rev-vdW-DF2 run on MgN2 [I4/mmm] finished: N(E) within ~0.2 eV of E_F = 0.514 states/eV per atom, Fermi-surface average of v_F = 4.235 10⁵ m/s
GGA-PBE run on HfTe2, 2D slab finished: N(E) within ~0.2 eV of E_F = 0.238 states/eV per atom, average in-plane Young's modulus Y_2D = 43.05 N/m
GGA-PBEsol run on LuTiSeO6 [P312], at 12 GPa (remark: doubtful: the average over energy may be far from the value at the Fermi level itself, and can even change the other way) finished: N(E) within ~0.2 eV of E_F = 0.450 states/eV per atom
r2SCAN+SOC run on N2TiZr [P-6m2, No. 187] finished: N(E) within ~0.2 eV of E_F = 0.281 states/eV per atom
GGA-PBE run on Al7Ir [C2/m, No. 12], at 3 GPa finished: N(E) within ~0.2 eV of E_F = 0.415 states/eV per atom
GGA-PBE run on trigonal GeSb2Te4, strained +1.8% in shear between [11-20] and [1-100] (remark: doubtful) finished: N(E) within ~0.2 eV of E_F = 0.316 states/eV per atom
GGA-PBE run on AuCuNi4Sn2 [R-3m, No. 166], (10-10) biaxial strain, ε_∥ = -3.6%, ε_⊥ = 0 finished: N(E) within ~0.2 eV of E_F = 0.485 states/eV per atom, elastic strain energy = 43.36 meV/atom, mean biaxial stress (tension positive) = -14.93 GPa
rev-vdW-DF2 run on CoNiSi4 [R-3m, No. 166] finished: N(E) within ~0.2 eV of E_F = 0.192 states/eV per atom
GGA-PBE run on GePb [I-4m2, No. 119] finished: N(E) within ~0.2 eV of E_F = 0.501 states/eV per atom, Fermi-surface average of v_F = 11.78 10⁵ m/s
GGA-PBEsol run on FeNi [P4/mmm, No. 123], cell parameters taken from FePd finished: N(E) within ~0.2 eV of E_F = 0.854 states/eV per atom, Fermi-surface average of v_F = 3.746 10⁵ m/s, degree of spin polarisation around E_F = -56.36 %, largest single-site spin moment (m_max) = 2.845 μ_B [experiment: unstrained Fe0.5Ni0.5 (alloy, Fm-3m): ordered moment 2.54 μB (single crystal, for Fe, 300 K, disordered, neutron scattering)]
RPBE run on HfTiSiGe [Pmm2] finished: N(E) within ~0.2 eV of E_F = 0.465 states/eV per atom
r2SCAN+rVV10 run on GeMoSi [I4mm, No. 107], +1.2% biaxial strain parallel to (110) finished: N(E) within ~0.2 eV of E_F = 0.097 states/eV per atom
GGA-PBE run on HfTiGe2Si2 [F222], +2.4% biaxial strain in the (001) plane, other dimensions held finished: N(E) within ~0.2 eV of E_F = 0.373 states/eV per atom, elastic strain energy = 14.20 meV/atom, mean biaxial stress (tension positive) = 5.679 GPa
rSCAN run on B6La [Pm-3m, No. 221], -3% biaxial strain parallel to (111) finished: N(E) within ~0.2 eV of E_F = 0.110 states/eV per atom
TPSS run on O2Sb [P42/mnm, No. 136] finished: N(E) within ~0.2 eV of E_F = 0.312 states/eV per atom
r2SCAN+D3(BJ) run on Se2Te2TiW [P-6m2, No. 187] finished: N(E) within ~0.2 eV of E_F = 0.285 states/eV per atom
r²SCAN run on Ru2Sn2Th [I4/mmm, No. 139], cell parameters taken from ThRu2Ge2 finished: N(E) within ~0.2 eV of E_F = 0.406 states/eV per atom
r2SCAN+SOC run on PbS2Zn [P4/nmm, No. 129], at 2 GPa finished: N(E) within ~0.2 eV of E_F = 0.183 states/eV per atom
r²SCAN run on CaHfP4Pd4 [C2/m, No. 12], +2% axial strain in the [010] direction finished: N(E) within ~0.2 eV of E_F = 0.301 states/eV per atom
rev-vdW-DF2 run on ReSe4Sn [P-6m2, No. 187] finished: N(E) within ~0.2 eV of E_F = 0.571 states/eV per atom
r²SCAN run on BiCrKO3 [Imm2, No. 44] finished: N(E) within ~0.2 eV of E_F = 0.268 states/eV per atom, degree of spin polarisation around E_F = 25.81 %, largest single-site spin moment (m_max) = 2.441 μ_B
TPSS run on CoNi2Pd [Pmm2, No. 25], +2.4% biaxial strain parallel to (010) finished: N(E) within ~0.2 eV of E_F = 1.375 states/eV per atom, Fermi-surface average of v_F = 2.096 10⁵ m/s, degree of spin polarisation around E_F = -77.99 %, largest single-site spin moment (m_max) = 1.871 μ_B
r²SCAN run on AsB2N [R3m, No. 160], cell parameters taken from B2NP finished: N(E) within ~0.2 eV of E_F = 0.052 states/eV per atom
GGA-PBEsol run on NiPdSi2 [P21, No. 4] finished: N(E) within ~0.2 eV of E_F = 0.301 states/eV per atom